First-principles data

Calculations on H at an interstitial site (H_{i}) in TiTaN2 (space group I41/amd) (H2 partial pressure of 1 bar, provided no compound precipitates) with r2SCAN (remark: not checked against measurements; the real crystal is probably full of vacancies, unlike this ideal one) yield a log10 of the hydrogen solubility (atoms per host atom) at 100 °C of -30.9, a log10 of the hydrogen solubility (atoms per host atom) at 400 °C of -18.8 and a log10 of the hydrogen solubility (atoms per host atom) at 800 °C of -13.2.